Relaxed structures from a DFT study of the Pd adatom on Si-terminated MnP-type PdSi(001)

They can include metastable forms and reference structures, such as a clean host or a free molecule. Learned potentials proposed many of the starting structures, and made any amorphous part.

A slab (Pd73Si84), relaxed in r2SCAN with the first 72 atoms held:
157
Lattice="10.3501 -11.1664 0 10.3501 11.1664 0 0 0 24" pbc="T T F"
Si 7.763 -6.566 6.5
Si 11.213 -6.566 6.5
Si 4.313 -0.982 6.5
Si 7.763 -0.982 6.5
Si 11.213 -0.982 6.5
Si 14.663 -0.982 6.5
Si 18.113 -0.982 6.5
Si 4.313 4.601 6.5
Si 7.763 4.601 6.5
Si 11.213 4.601 6.5
Si 14.663 4.601 6.5
Si 11.213 10.184 6.5
Pd 9.488 -8.358 7.228
Pd 12.938 -8.358 7.228
Pd 2.587 -2.775 7.228
Pd 6.038 -2.775 7.228
Pd 9.488 -2.775 7.228
Pd 12.938 -2.775 7.228
Pd 16.388 -2.775 7.228
Pd 6.038 2.808 7.228
Pd 9.488 2.808 7.228
Pd 12.938 2.808 7.228
Pd 16.388 2.808 7.228
Pd 9.488 8.391 7.228
Pd 6.038 -5.567 7.951
Pd 9.488 -5.567 7.951
Pd 12.938 -5.567 7.951
Pd 2.587 0.016 7.951
Pd 6.038 0.016 7.951
Pd 9.488 0.016 7.951
Pd 12.938 0.017 7.951
Pd 16.388 0.017 7.951
Pd 19.838 0.017 7.951
Pd 6.038 5.6 7.951
Pd 9.488 5.6 7.951
Pd 12.938 5.6 7.951
Si 11.213 -9.357 8.679
Si 4.313 -3.774 8.679
Si 7.763 -3.774 8.679
Si 11.213 -3.774 8.679
Si 14.663 -3.774 8.679
Si 4.313 1.809 8.679
Si 7.763 1.809 8.679
Si 11.213 1.809 8.679
Si 14.663 1.809 8.679
Si 18.113 1.809 8.679
Si 7.763 7.393 8.679
Si 11.213 7.393 8.679
Si 9.488 -7.393 9.565
Si 12.938 -7.393 9.565
Si 2.587 -1.809 9.565
Si 6.038 -1.809 9.565
Si 9.488 -1.809 9.565
Si 12.938 -1.809 9.565
Si 16.388 -1.809 9.565
Si 6.038 3.774 9.565
Si 9.488 3.774 9.565
Si 12.938 3.774 9.565
Si 16.388 3.774 9.565
Si 9.488 9.357 9.565
Pd 7.763 -5.6 10.294
Pd 11.213 -5.6 10.294
Pd 14.663 -5.6 10.294
Pd 0.863 -0.016 10.294
Pd 4.313 -0.017 10.294
Pd 7.763 -0.016 10.294
Pd 11.213 -0.017 10.294
Pd 14.663 -0.017 10.294
Pd 18.113 -0.017 10.294
Pd 7.763 5.567 10.294
Pd 11.213 5.567 10.294
Pd 14.663 5.567 10.294
Pd 4.341 -2.803 10.944
Pd 11.178 -2.807 10.941
Pd 14.646 -2.821 10.948
Pd 11.223 8.339 10.946
Pd 11.178 -8.387 10.991
Pd 7.787 -2.787 11.022
Pd 18.13 2.725 11.007
Pd 4.285 2.775 10.958
Pd 7.761 2.783 10.96
Pd 11.222 2.782 10.95
Pd 14.677 2.78 10.967
Pd 7.765 8.368 10.977
Si 12.947 0.936 11.745
Si 6.03 0.977 11.745
Si 9.491 0.98 11.741
Si 6.014 -4.608 11.783
Si 9.517 -4.602 11.803
Si 12.931 -4.642 11.765
Si 2.582 0.936 11.789
Si 16.393 0.948 11.839
Si 19.83 0.925 11.84
Si 6.049 6.52 11.768
Si 9.481 6.529 11.768
Si 12.95 6.493 11.799
Si 7.77 -6.604 12.554
Si 4.33 4.577 12.641
Si 11.193 -6.523 12.706
Si 14.574 -1.061 12.661
Si 7.799 -0.991 12.723
Si 4.372 -0.933 12.664
Si 11.176 -0.921 12.655
Si 7.753 4.589 12.735
Si 11.202 4.583 12.659
Si 11.296 10.101 12.666
Si 18.109 -1.032 12.765
Si 14.702 4.607 12.755
Pd 12.878 -8.329 13.231
Pd 16.349 -2.769 13.206
Pd 2.667 -2.73 13.156
Pd 12.824 -2.714 13.158
Pd 12.951 2.803 13.184
Pd 5.997 2.87 13.195
Pd 9.504 2.88 13.196
Pd 9.537 8.398 13.224
Pd 5.966 -2.709 13.263
Pd 9.65 -2.738 13.347
Pd 16.326 2.83 13.323
Pd 9.531 -8.347 13.359
Pd 9.294 -5.57 14.145
Pd 13.1 -5.568 14.073
Pd 16.184 -0.126 14.127
Pd 6.132 0.136 14.107
Pd 9.479 0.173 14.13
Pd 12.829 5.494 14.138
Pd 6.236 -5.527 14.152
Pd 19.968 -0.158 14.2
Pd 2.696 -0.031 14.191
Pd 12.883 0.019 14.154
Pd 5.999 5.583 14.16
Pd 9.523 5.604 14.166
Si 7.771 -3.648 14.64
Si 14.678 1.741 14.778
Si 11.275 -9.521 14.883
Si 14.424 -3.664 14.9
Si 7.728 1.943 14.913
Si 11.491 7.393 14.942
Si 7.589 -7.549 14.957
Si 11.32 1.892 14.978
Si 7.727 7.373 14.96
Si 4.009 1.956 15.104
Si 5.18 -3.651 15.541
Si 3.1 -2.366 15.462
Si 12.585 -2.095 15.468
Si 12.612 -7.586 15.646
Si 16.273 -2.277 15.584
Si 5.902 3.408 15.556
Si 9.523 3.445 15.561
Si 13.15 3.388 15.593
Si 9.613 8.716 15.62
Si 10.608 -3.405 15.73
Si 6.577 -1.748 15.7
Si 9.004 -1.7 15.686
Si 19.11 1.613 15.661
Si 10.019 -7.564 15.837
Pd 11.271 -5.658 16.172

A slab (Pd73Si84), relaxed in r2SCAN with the first 72 atoms held:
157
Lattice="10.3501 -11.1664 0 10.3501 11.1664 0 0 0 24" pbc="T T F"
Si 7.763 -6.566 6.5
Si 11.213 -6.566 6.5
Si 4.313 -0.982 6.5
Si 7.763 -0.982 6.5
Si 11.213 -0.982 6.5
Si 14.663 -0.982 6.5
Si 18.113 -0.982 6.5
Si 4.313 4.601 6.5
Si 7.763 4.601 6.5
Si 11.213 4.601 6.5
Si 14.663 4.601 6.5
Si 11.213 10.184 6.5
Pd 9.488 -8.358 7.228
Pd 12.938 -8.358 7.228
Pd 2.587 -2.775 7.228
Pd 6.038 -2.775 7.228
Pd 9.488 -2.775 7.228
Pd 12.938 -2.775 7.228
Pd 16.388 -2.775 7.228
Pd 6.038 2.808 7.228
Pd 9.488 2.808 7.228
Pd 12.938 2.808 7.228
Pd 16.388 2.808 7.228
Pd 9.488 8.391 7.228
Pd 6.038 -5.567 7.951
Pd 9.488 -5.567 7.951
Pd 12.938 -5.567 7.951
Pd 2.587 0.016 7.951
Pd 6.038 0.016 7.951
Pd 9.488 0.016 7.951
Pd 12.938 0.017 7.951
Pd 16.388 0.017 7.951
Pd 19.838 0.017 7.951
Pd 6.038 5.6 7.951
Pd 9.488 5.6 7.951
Pd 12.938 5.6 7.951
Si 11.213 -9.357 8.679
Si 4.313 -3.774 8.679
Si 7.763 -3.774 8.679
Si 11.213 -3.774 8.679
Si 14.663 -3.774 8.679
Si 4.313 1.809 8.679
Si 7.763 1.809 8.679
Si 11.213 1.809 8.679
Si 14.663 1.809 8.679
Si 18.113 1.809 8.679
Si 7.763 7.393 8.679
Si 11.213 7.393 8.679
Si 9.488 -7.393 9.565
Si 12.938 -7.393 9.565
Si 2.587 -1.809 9.565
Si 6.038 -1.809 9.565
Si 9.488 -1.809 9.565
Si 12.938 -1.809 9.565
Si 16.388 -1.809 9.565
Si 6.038 3.774 9.565
Si 9.488 3.774 9.565
Si 12.938 3.774 9.565
Si 16.388 3.774 9.565
Si 9.488 9.357 9.565
Pd 7.763 -5.6 10.294
Pd 11.213 -5.6 10.294
Pd 14.663 -5.6 10.294
Pd 0.863 -0.016 10.294
Pd 4.313 -0.017 10.294
Pd 7.763 -0.016 10.294
Pd 11.213 -0.017 10.294
Pd 14.663 -0.017 10.294
Pd 18.113 -0.017 10.294
Pd 7.763 5.567 10.294
Pd 11.213 5.567 10.294
Pd 14.663 5.567 10.294
Pd 4.319 -2.804 10.946
Pd 11.193 -2.805 10.929
Pd 11.248 2.762 10.938
Pd 14.655 2.784 10.942
Pd 11.237 -8.396 11.014
Pd 7.799 -2.809 10.996
Pd 14.646 -2.817 11.007
Pd 4.303 2.758 10.965
Pd 7.731 2.793 10.992
Pd 18.132 2.758 11.024
Pd 11.169 8.32 10.968
Pd 7.772 8.354 11.002
Si 9.494 0.996 11.7
Si 9.495 -10.166 11.773
Si 6.024 -4.574 11.753
Si 9.495 -4.626 11.772
Si 12.897 -4.609 11.753
Si 16.408 -4.627 11.809
Si 2.591 0.935 11.797
Si 12.976 0.907 11.774
Si 6.034 0.989 11.776
Si 16.375 0.959 11.78
Si 9.471 6.526 11.792
Si 12.956 6.507 11.789
Si 7.878 -1.026 12.633
Si 4.282 4.597 12.55
Si 11.301 4.556 12.607
Si 11.24 10.059 12.6
Si 7.658 -6.703 12.728
Si 11.206 -6.57 12.715
Si 4.325 -0.928 12.701
Si 11.211 -0.874 12.662
Si 14.638 4.625 12.741
Si 14.602 -1.194 12.79
Si 18.156 -0.973 12.752
Si 7.696 4.563 12.821
Pd 2.616 -2.746 13.179
Pd 5.978 -2.636 13.225
Pd 12.983 2.809 13.213
Pd 9.578 2.865 13.163
Pd 12.643 -2.764 13.27
Pd 9.674 -2.734 13.285
Pd 2.698 2.786 13.34
Pd 5.926 2.838 13.336
Pd 16.238 2.816 13.282
Pd 9.419 8.368 13.35
Pd 9.59 -8.299 13.384
Pd 16.497 -2.849 13.396
Pd 13.072 -5.568 14.048
Pd 6.041 -5.424 14.029
Pd 20.099 0.062 14.024
Pd 9.263 -5.567 14.066
Pd 16.295 -0.04 14.063
Pd 6.321 0.121 14.144
Pd 9.451 0.172 14.1
Pd 9.636 5.531 14.128
Pd 2.501 -0.091 14.181
Pd 13.021 0.046 14.187
Pd 5.682 5.633 14.219
Pd 12.786 5.557 14.166
Si 7.768 -3.722 14.514
Si 14.542 -3.556 14.672
Si 7.791 1.987 14.716
Si 7.725 6.876 14.838
Si 4.362 1.315 14.906
Si 11.383 -9.461 14.978
Si 11.169 1.911 14.984
Si 11.207 7.457 14.963
Si 14.62 1.786 15.063
Si 4.415 3.7 15.303
Si 4.909 -3.584 15.399
Si 16.967 1.905 15.386
Si 11.012 -3.262 15.483
Si 2.805 -2.324 15.521
Si 13.035 -1.976 15.63
Si 6.588 -1.873 15.644
Si 9.098 -1.762 15.582
Si 18.205 -0.506 15.562
Si 12.964 3.441 15.599
Si 9.376 3.509 15.57
Si 9.824 -7.365 15.677
Si 12.414 -7.455 15.751
Si 8.945 -9.547 15.898
Si 9.038 8.515 15.854
Pd 11.145 -5.521 16.143

A slab (Pd73Si84), relaxed in r2SCAN with the first 72 atoms held:
157
Lattice="10.3501 -11.1664 0 10.3501 11.1664 0 0 0 24" pbc="T T F"
Si 7.763 -6.566 6.5
Si 11.213 -6.566 6.5
Si 4.313 -0.982 6.5
Si 7.763 -0.982 6.5
Si 11.213 -0.982 6.5
Si 14.663 -0.982 6.5
Si 18.113 -0.982 6.5
Si 4.313 4.601 6.5
Si 7.763 4.601 6.5
Si 11.213 4.601 6.5
Si 14.663 4.601 6.5
Si 11.213 10.184 6.5
Pd 9.488 -8.358 7.228
Pd 12.938 -8.358 7.228
Pd 2.587 -2.775 7.228
Pd 6.038 -2.775 7.228
Pd 9.488 -2.775 7.228
Pd 12.938 -2.775 7.228
Pd 16.388 -2.775 7.228
Pd 6.038 2.808 7.228
Pd 9.488 2.808 7.228
Pd 12.938 2.808 7.228
Pd 16.388 2.808 7.228
Pd 9.488 8.391 7.228
Pd 6.038 -5.567 7.951
Pd 9.488 -5.567 7.951
Pd 12.938 -5.567 7.951
Pd 2.587 0.016 7.951
Pd 6.038 0.016 7.951
Pd 9.488 0.016 7.951
Pd 12.938 0.017 7.951
Pd 16.388 0.017 7.951
Pd 19.838 0.017 7.951
Pd 6.038 5.6 7.951
Pd 9.488 5.6 7.951
Pd 12.938 5.6 7.951
Si 11.213 -9.357 8.679
Si 4.313 -3.774 8.679
Si 7.763 -3.774 8.679
Si 11.213 -3.774 8.679
Si 14.663 -3.774 8.679
Si 4.313 1.809 8.679
Si 7.763 1.809 8.679
Si 11.213 1.809 8.679
Si 14.663 1.809 8.679
Si 18.113 1.809 8.679
Si 7.763 7.393 8.679
Si 11.213 7.393 8.679
Si 9.488 -7.393 9.565
Si 12.938 -7.393 9.565
Si 2.587 -1.809 9.565
Si 6.038 -1.809 9.565
Si 9.488 -1.809 9.565
Si 12.938 -1.809 9.565
Si 16.388 -1.809 9.565
Si 6.038 3.774 9.565
Si 9.488 3.774 9.565
Si 12.938 3.774 9.565
Si 16.388 3.774 9.565
Si 9.488 9.357 9.565
Pd 7.763 -5.6 10.294
Pd 11.213 -5.6 10.294
Pd 14.663 -5.6 10.294
Pd 0.863 -0.016 10.294
Pd 4.313 -0.017 10.294
Pd 7.763 -0.016 10.294
Pd 11.213 -0.017 10.294
Pd 14.663 -0.017 10.294
Pd 18.113 -0.017 10.294
Pd 7.763 5.567 10.294
Pd 11.213 5.567 10.294
Pd 14.663 5.567 10.294
Pd 4.327 -2.806 10.906
Pd 18.094 2.771 10.926
Pd 11.229 -8.394 11.018
Pd 7.817 -2.826 10.989
Pd 11.212 -2.832 10.963
Pd 14.613 -2.821 11.041
Pd 4.339 2.766 10.996
Pd 7.708 2.769 11.005
Pd 11.21 2.797 10.951
Pd 14.677 2.776 10.97
Pd 11.195 8.341 10.98
Pd 7.751 8.36 10.961
Si 9.484 -10.194 11.743
Si 6.038 -4.626 11.716
Si 16.386 -4.559 11.746
Si 12.938 0.989 11.745
Si 9.506 -4.648 11.786
Si 2.58 0.91 11.789
Si 16.37 0.937 11.751
Si 6.051 0.957 11.818
Si 9.48 0.976 11.767
Si 9.485 6.493 11.813
Si 12.939 6.566 11.758
Si 12.912 -4.72 12.032
Si 7.718 -6.515 12.64
Si 14.538 -6.516 12.631
Si 11.162 -0.941 12.597
Si 14.692 4.565 12.626
Si 11.141 10.095 12.642
Si 7.893 -1.13 12.666
Si 4.352 -0.932 12.747
Si 18.125 -0.938 12.664
Si 7.748 4.51 12.739
Si 11.288 4.665 12.715
Si 11.36 -6.692 12.764
Si 14.611 -1.074 12.76
Pd 9.283 -8.338 13.232
Pd 5.949 -2.759 13.157
Pd 2.714 -2.684 13.159
Pd 16.474 2.838 13.223
Pd 9.541 2.9 13.202
Pd 12.901 2.881 13.213
Pd 9.393 8.404 13.244
Pd 16.478 -2.68 13.295
Pd 9.653 -2.864 13.419
Pd 12.724 -2.71 13.367
Pd 2.813 2.66 13.404
Pd 5.923 2.77 13.425
Pd 6.006 5.626 14.004
Pd 9.466 -5.631 14.138
Pd 5.971 -5.493 14.103
Pd 9.408 0.028 14.078
Pd 12.854 0.101 14.086
Pd 16.374 0.093 14.136
Pd 19.904 0.09 14.105
Pd 13.191 5.674 14.101
Pd 2.33 -0.062 14.196
Pd 6.349 -0.077 14.159
Pd 9.555 5.553 14.223
Si 14.628 1.738 14.61
Si 11.204 -9.259 14.728
Si 7.749 -3.802 14.678
Si 7.832 7.243 14.835
Si 11.398 -4.284 14.895
Si 4.301 1.042 14.898
Si 7.794 1.862 14.93
Si 4.297 -3.608 15.014
Pd 11.89 -6.723 15.128
Pd 13.896 -4.648 15.121
Si 11.13 -1.545 15.12
Si 17.992 1.955 15.081
Si 4.046 4.168 15.133
Si 11.788 2.046 15.332
Si 10.574 7.524 15.342
Si 2.286 -2.315 15.484
Si 9.584 -7.72 15.625
Si 6.223 -2.184 15.554
Si 17.044 -1.72 15.644
Si 9.667 3.293 15.566
Si 13.54 3.681 15.64
Si 16.071 3.689 15.553
Si 9.088 9.352 15.645
Si 15.928 -3.726 15.697
Si 5.624 2.599 16.015
Si 12.639 -2.889 16.317

A slab (Pd73Si84), relaxed in r2SCAN with the first 72 atoms held:
157
Lattice="10.3501 -11.1664 0 10.3501 11.1664 0 0 0 24" pbc="T T F"
Si 7.763 -6.566 6.5
Si 11.213 -6.566 6.5
Si 4.313 -0.982 6.5
Si 7.763 -0.982 6.5
Si 11.213 -0.982 6.5
Si 14.663 -0.982 6.5
Si 18.113 -0.982 6.5
Si 4.313 4.601 6.5
Si 7.763 4.601 6.5
Si 11.213 4.601 6.5
Si 14.663 4.601 6.5
Si 11.213 10.184 6.5
Pd 9.488 -8.358 7.228
Pd 12.938 -8.358 7.228
Pd 2.587 -2.775 7.228
Pd 6.038 -2.775 7.228
Pd 9.488 -2.775 7.228
Pd 12.938 -2.775 7.228
Pd 16.388 -2.775 7.228
Pd 6.038 2.808 7.228
Pd 9.488 2.808 7.228
Pd 12.938 2.808 7.228
Pd 16.388 2.808 7.228
Pd 9.488 8.391 7.228
Pd 6.038 -5.567 7.951
Pd 9.488 -5.567 7.951
Pd 12.938 -5.567 7.951
Pd 2.587 0.016 7.951
Pd 6.038 0.016 7.951
Pd 9.488 0.016 7.951
Pd 12.938 0.017 7.951
Pd 16.388 0.017 7.951
Pd 19.838 0.017 7.951
Pd 6.038 5.6 7.951
Pd 9.488 5.6 7.951
Pd 12.938 5.6 7.951
Si 11.213 -9.357 8.679
Si 4.313 -3.774 8.679
Si 7.763 -3.774 8.679
Si 11.213 -3.774 8.679
Si 14.663 -3.774 8.679
Si 4.313 1.809 8.679
Si 7.763 1.809 8.679
Si 11.213 1.809 8.679
Si 14.663 1.809 8.679
Si 18.113 1.809 8.679
Si 7.763 7.393 8.679
Si 11.213 7.393 8.679
Si 9.488 -7.393 9.565
Si 12.938 -7.393 9.565
Si 2.587 -1.809 9.565
Si 6.038 -1.809 9.565
Si 9.488 -1.809 9.565
Si 12.938 -1.809 9.565
Si 16.388 -1.809 9.565
Si 6.038 3.774 9.565
Si 9.488 3.774 9.565
Si 12.938 3.774 9.565
Si 16.388 3.774 9.565
Si 9.488 9.357 9.565
Pd 7.763 -5.6 10.294
Pd 11.213 -5.6 10.294
Pd 14.663 -5.6 10.294
Pd 0.863 -0.016 10.294
Pd 4.313 -0.017 10.294
Pd 7.763 -0.016 10.294
Pd 11.213 -0.017 10.294
Pd 14.663 -0.017 10.294
Pd 18.113 -0.017 10.294
Pd 7.763 5.567 10.294
Pd 11.213 5.567 10.294
Pd 14.663 5.567 10.294
Pd 14.663 2.748 10.939
Pd 18.109 2.746 10.928
Pd 7.751 2.784 10.947
Pd 11.197 2.77 10.919
Pd 11.243 -8.379 10.951
Pd 4.317 -2.796 11.044
Pd 7.783 -2.814 11.017
Pd 11.194 -2.808 11.043
Pd 14.613 -2.792 10.975
Pd 4.315 2.757 10.98
Pd 7.796 8.358 10.985
Pd 11.216 8.363 10.96
Si 9.492 -10.198 11.733
Si 16.398 -4.586 11.729
Si 12.931 0.967 11.737
Si 6.036 -4.624 11.793
Si 9.476 -4.636 11.804
Si 12.942 -4.579 11.777
Si 6.041 0.947 11.781
Si 16.383 0.88 11.776
Si 2.581 0.962 11.796
Si 9.506 0.966 11.756
Si 9.481 6.516 11.831
Si 12.935 6.526 11.778
Si 7.739 -6.661 12.608
Si 7.823 -0.932 12.627
Si 14.676 4.483 12.637
Si 4.375 4.555 12.604
Si 11.258 -6.52 12.732
Si 18.153 -1.065 12.714
Si 11.276 -1.047 12.722
Si 0.87 -0.931 12.659
Si 7.711 4.633 12.674
Si 11.149 4.593 12.68
Si 4.3 -1.049 12.787
Si 14.611 -0.972 12.77
Pd 9.52 -8.292 13.143
Pd 12.872 2.892 13.146
Pd 16.34 -2.686 13.171
Pd 16.41 2.76 13.192
Pd 9.469 2.915 13.155
Pd 12.914 -8.29 13.264
Pd 6.101 2.837 13.255
Pd 12.807 8.348 13.304
Pd 9.659 8.409 13.307
Pd 6.138 -2.821 13.38
Pd 12.968 -2.765 13.394
Pd 9.404 -2.879 13.472
Pd 12.879 0.195 14.04
Pd 13.199 -5.51 14.138
Pd 9.661 0.06 14.052
Pd 19.75 0.067 14.093
Pd 12.971 5.486 14.137
Pd 5.915 5.636 14.079
Pd 6.048 -5.784 14.153
Pd 9.358 -5.681 14.193
Pd 16.462 -0.008 14.165
Pd 2.522 0.108 14.179
Pd 6.089 0.107 14.157
Pd 9.318 5.615 14.264
Si 11.161 -4.196 14.629
Si 4.362 -4.066 14.668
Si 4.336 1.748 14.67
Si 18.322 1.877 14.934
Si 7.646 -4.092 14.986
Si 14.89 -3.71 14.979
Si 14.686 1.756 14.993
Si 10.942 1.886 15.043
Si 11.23 7.062 14.954
Si 8.051 -1.394 15.114
Pd 4.217 -1.837 15.331
Si 8.304 7.633 15.286
Si 11.821 -9.146 15.463
Si 9.815 -7.822 15.489
Si 16.645 -2.181 15.532
Si 7.004 2.03 15.507
Si 12.853 3.204 15.519
Si 9.046 3.334 15.468
Si 16.457 3.251 15.571
Si 13.444 -7.463 15.668
Si 5.47 3.795 15.685
Si 12.192 9.124 15.721
Si 9.848 9.408 15.656
Si 12.811 -3.379 15.967
Si 6.355 -2.538 16.206

A slab (Pd73Si84), relaxed in r2SCAN with the first 72 atoms held:
157
Lattice="10.3501 -11.1664 0 10.3501 11.1664 0 0 0 24" pbc="T T F"
Si 7.763 -6.566 6.5
Si 11.213 -6.566 6.5
Si 4.313 -0.982 6.5
Si 7.763 -0.982 6.5
Si 11.213 -0.982 6.5
Si 14.663 -0.982 6.5
Si 18.113 -0.982 6.5
Si 4.313 4.601 6.5
Si 7.763 4.601 6.5
Si 11.213 4.601 6.5
Si 14.663 4.601 6.5
Si 11.213 10.184 6.5
Pd 9.488 -8.358 7.228
Pd 12.938 -8.358 7.228
Pd 2.587 -2.775 7.228
Pd 6.038 -2.775 7.228
Pd 9.488 -2.775 7.228
Pd 12.938 -2.775 7.228
Pd 16.388 -2.775 7.228
Pd 6.038 2.808 7.228
Pd 9.488 2.808 7.228
Pd 12.938 2.808 7.228
Pd 16.388 2.808 7.228
Pd 9.488 8.391 7.228
Pd 6.038 -5.567 7.951
Pd 9.488 -5.567 7.951
Pd 12.938 -5.567 7.951
Pd 2.587 0.016 7.951
Pd 6.038 0.016 7.951
Pd 9.488 0.016 7.951
Pd 12.938 0.017 7.951
Pd 16.388 0.017 7.951
Pd 19.838 0.017 7.951
Pd 6.038 5.6 7.951
Pd 9.488 5.6 7.951
Pd 12.938 5.6 7.951
Si 11.213 -9.357 8.679
Si 4.313 -3.774 8.679
Si 7.763 -3.774 8.679
Si 11.213 -3.774 8.679
Si 14.663 -3.774 8.679
Si 4.313 1.809 8.679
Si 7.763 1.809 8.679
Si 11.213 1.809 8.679
Si 14.663 1.809 8.679
Si 18.113 1.809 8.679
Si 7.763 7.393 8.679
Si 11.213 7.393 8.679
Si 9.488 -7.393 9.565
Si 12.938 -7.393 9.565
Si 2.587 -1.809 9.565
Si 6.038 -1.809 9.565
Si 9.488 -1.809 9.565
Si 12.938 -1.809 9.565
Si 16.388 -1.809 9.565
Si 6.038 3.774 9.565
Si 9.488 3.774 9.565
Si 12.938 3.774 9.565
Si 16.388 3.774 9.565
Si 9.488 9.357 9.565
Pd 7.763 -5.6 10.294
Pd 11.213 -5.6 10.294
Pd 14.663 -5.6 10.294
Pd 0.863 -0.016 10.294
Pd 4.313 -0.017 10.294
Pd 7.763 -0.016 10.294
Pd 11.213 -0.017 10.294
Pd 14.663 -0.017 10.294
Pd 18.113 -0.017 10.294
Pd 7.763 5.567 10.294
Pd 11.213 5.567 10.294
Pd 14.663 5.567 10.294
Pd 11.237 -8.379 10.944
Pd 7.751 2.78 10.942
Pd 11.189 2.775 10.94
Pd 14.672 2.764 10.95
Pd 18.113 2.754 10.93
Pd 4.279 -2.804 10.991
Pd 7.825 -2.79 11.048
Pd 11.243 -2.831 11.018
Pd 14.596 -2.791 11
Pd 4.326 2.745 10.976
Pd 7.785 8.359 10.988
Pd 11.203 8.361 10.963
Si 9.491 -10.191 11.735
Si 16.393 -4.587 11.743
Si 12.95 0.999 11.729
Si 6.029 -4.634 11.757
Si 9.483 -4.608 11.809
Si 12.95 -4.591 11.785
Si 6.068 0.88 11.805
Si 16.382 0.904 11.783
Si 2.574 0.962 11.774
Si 9.464 0.963 11.762
Si 9.479 6.521 11.822
Si 12.932 6.513 11.774
Si 7.742 -6.636 12.601
Si 11.311 -0.973 12.581
Si 4.399 4.518 12.593
Si 11.193 10.223 12.65
Si 11.263 -6.524 12.735
Si 4.268 -1.018 12.741
Si 18.128 -1.03 12.706
Si 14.716 4.529 12.666
Si 7.686 4.641 12.678
Si 11.14 4.571 12.689
Si 7.909 -1.012 12.786
Si 14.613 -0.961 12.771
Pd 9.529 -8.277 13.144
Pd 5.963 -2.804 13.245
Pd 16.349 -2.685 13.189
Pd 6.118 2.776 13.25
Pd 16.427 2.802 13.197
Pd 9.406 2.904 13.18
Pd 12.907 2.907 13.169
Pd 12.911 -8.313 13.252
Pd 12.826 8.344 13.271
Pd 9.595 8.419 13.294
Pd 12.922 -2.749 13.443
Pd 9.637 -2.835 13.478
Pd 13.223 -5.547 14.093
Pd 9.773 0.078 14.088
Pd 19.744 0.076 14.098
Pd 12.835 0.223 14.087
Pd 12.974 5.514 14.143
Pd 5.882 5.62 14.094
Pd 6.12 -5.676 14.188
Pd 9.333 -5.648 14.181
Pd 6.186 0.017 14.225
Pd 16.424 0.005 14.165
Pd 2.469 0.133 14.161
Pd 9.344 5.605 14.235
Si 4.345 1.704 14.625
Si 7.707 -3.834 14.746
Si 11.192 -4.369 14.837
Si 4.362 -4.051 14.813
Si 18.323 1.906 14.936
Si 11.036 2.041 14.93
Si 11.214 7.121 14.868
Si 14.803 -3.696 14.954
Si 14.7 1.792 14.999
Si 11.243 -1.597 15.124
Pd 4.165 -1.775 15.288
Si 8.244 7.592 15.278
Si 11.801 -9.114 15.442
Si 7.139 1.968 15.431
Si 9.808 -7.782 15.49
Si 9.106 3.364 15.533
Si 16.59 -2.222 15.558
Si 1.797 -1.928 15.628
Si 12.933 3.31 15.559
Si 16.478 3.315 15.567
Si 13.464 -7.471 15.656
Si 6.492 -2.005 15.668
Si 5.528 3.688 15.672
Si 9.786 9.379 15.658
Si 12.718 -3.176 16.12
